Computed values

strontium orthogermanate (Sr2GeO4) (Fddd, orthorhombic)
functional: DFT (r2SCAN)
volume: 16.0 Å^3/atom

NaAg2RuBr8 (P2/m, monoclinic)
functional: r²SCAN+rVV10
magnetization M: 0.00 μ_B/atom

In5Bi2Te (Cm), (001) surface, ending in half a plane of In over 2 Bi
functional: r²SCAN+rVV10
vacuum work function: 4.05 eV

Ni2Sc2O7 (Fd-3m), C on O's site, site 48f at 0.34 0.12 0.12
functional: r²SCAN with HSE06 band edges
remark: further charges may be stable
unpaired electron number in the q = +3 state: 1